Computed values

1. YMn2Ge2 (I4/mmm, #139): LDA density of states within about 0.4 eV of the Fermi level 0.881 states/eV per atom, spin polarisation near the Fermi level -18.05 %, largest spin moment on one atom 3.367 μB [lab value: ordered moment = 2.95 μB (for Mn)]
2. Sr3Al11 (Immm, #71), neutral missing aluminum atom (5-fold site), 42-atom simulation cell: BEEF-vdW density of states within about 0.4 eV of the Fermi level 0.408 states/eV per atom
3. NiO2F (C2221, #20), neutral oxygen self-interstitial, 32-atom simulation cell: r²SCAN density of states within about 0.4 eV of the Fermi level 0.169 states/eV per atom, spin polarisation near the Fermi level 93.62 %, net spin moment of the cell 8 μB, largest spin moment on one atom 1.345 μB
4. Ca2Ag5Zn2 (P4/mmm, #123): HSE12s density of states within about 0.4 eV of the Fermi level 0.336 states/eV per atom
5. BaZn2Ga6 (P4/mmm, #123): HSE06 (remark: doubtful) density of states within about 0.4 eV of the Fermi level 0.307 states/eV per atom
6. Hf2TiN3 (P21/m, #11), zirconium at the hafnium position (site 1 of 2), 12.5% Zr doping: rMS-RPBEl density of states within about 0.4 eV of the Fermi level 0.355 states/eV per atom
7. famatinite Cu3SbS4 (I-42m), Bi substituting for Sb, 1 in 4: HSE03 density of states within about 0.4 eV of the Fermi level 0.134 states/eV per atom
8. W2RuCuAl4 (Pmm2, #25): HSEsol density of states within about 0.4 eV of the Fermi level 0.364 states/eV per atom